First-principles data

compound  symmetry  method  remark  formation energy [eV per atom]
Ga4BrCl3  No. 8  r²SCAN+D3(BJ)  doubtful: it relaxed to a cell whose proportions differ from the given one's by over 8%  -0.9
V6RhPd  No. 200  PBEsol  -  -0.2
Sr2O5I  No. 5  r²SCAN  -  -1.8
BaCa3O4  No. 221  RPA@r²SCAN  -  -2.9
PdAgZn  No. 107  PET-OMAD-S (machine-learned potential)  -  -0.3
BaAuZn2  No. 160  HSE06  -  -0.4
As3S3O2  No. 139  vdW-DF  doubtful: it includes the strain energy of another functional's geometry  -0.4
Ta2WMoN4  No. 25  r²SCAN  -  -0.8
SrCo3AlGa  P63/mmc  SevenNet-0 (machine-learned potential)  -  -0.2
Lu2BiSbO8  No. 5  r²SCAN+rVV10  -  -2.4
Mg3Hg2Se5  No. 160  r²SCAN+rVV10  -  -0.9
Ni3Sn-type La3Al  No. 194  AM05  doubtful: it includes the strain energy of another functional's geometry  -0.2